Calculations on one triplet O2 molecule in SiO2 with an amorphous structure (most stable location in one simulation box, center-to-nearest-atom distance in undisturbed glass: 3.11 Å, shortest O···O contact: 3.08 Å) with PBE0-D3(BJ) on r²SCAN+rVV10 geometries (remark: not checked against measurements; a learned potential made the glass; the search can miss sites where the gas takes an electron or reacts) yield a solution energy (from the free gas, negative if bound) of -0.22 eV.

With PBEsol on rescaled r²SCAN geometries, we obtain for interstitial H in Ni2Al3 (space group P-3m1) (most stable site, H next to 1 Ni and 1 Al, H taken from H2 gas) (remark: not checked against measurements) a solution energy (without zero-point energy) of 0.21 eV and a solution energy (with zero-point energy from r2SCAN) of 0.28 eV.

With optB86b-vdW on r²SCAN geometries, we obtain for interstitial Si in Zr (space group P63/mmc) (remark: not checked against measurements) a solution energy (against bulk Si) of 0.33 eV.

Calculations on interstitial S in IrAl (space group Pm-3m) (most stable site, S next to 2 Al and 3 Ir, S taken from S2 gas) with r²SCAN+rVV10 on rescaled r²SCAN geometries (remark: not checked against measurements; the real crystal is probably full of vacancies, unlike this ideal one; the small cell strains the interstitial, raising its energy) yield a solution energy (without zero-point energy) of 6.17 eV and a solution energy (with zero-point energy from r2SCAN) of 6.23 eV.